According to HSE06, Zn$_4$V$_2$O$_9$ in P2$_1$ has a theoretical band gap of 4.0 eV.
At the r²SCAN level, ScHf$_2$Al$_3$C$_5$ in P6$_3$/mmc (without spin polarization) shows a theoretical band gap of 0.0 eV.
According to HSE06, AgAl$_5$Te$_8$ in P$\bar{4}$2m has a theoretical band gap of 1.6 eV.
According to HSE06, Mg$_3$HgO$_4$ in Cm has a theoretical band gap of 2.2 eV.
At the HSE06 level, Mg$_3$Ga$_2$S$_6$ in R3 shows a theoretical band gap of 3.2 eV.
According to HSE06, Ti$_4$Al$_2$CO in P$\bar{3}$m1 has a theoretical band gap of 0.0 eV.
According to HSE06, HgC$_4$F$_6$ in P$\bar{1}$ has a theoretical band gap of 5.0 eV.
At the HSE06 level, α-quartz-type gallium arsenate shows a theoretical band gap of 5.4 eV.
At the r²SCAN level, Ag$_2$MgGeSe$_4$ in I$\bar{4}$ shows a theoretical band gap of 1.0 eV.
At the rev-vdW-DF2 level, La$_4$ZnTe$_3$ in Cmmm shows a theoretical band gap of 0.0 eV.
At the HSE06 level, Ga$_2$Al$_2$SnSb$_2$Se in Fmm2 shows a theoretical band gap of 0.9 eV.
At the r²SCANh level, HfV2O6 in Pbcn shows a theoretical band gap of 1.5 eV.